formula, symmetry, method, site magnetic moment (max.) [μ_B], net magnetization [T], magnetic energy difference ΔE = E_other − EFM (lowest-energy other order) [meV per magnetic atom]
Fe5NbO10, P-1, r2SCAN+U, 3.94, 0.34, -192